Calculated properties

HSE06+BSE run on cubic SrSiO3 (Pm-3m), uniaxial strain ε = -2.4% along [110] finished: RI at 589 nm (incl. excitons) = 1.977; vs experimental value: unstrained SrSiO3 (monoclinic): refractive index 1.599 (at 589 nm, smaller of two listed indices)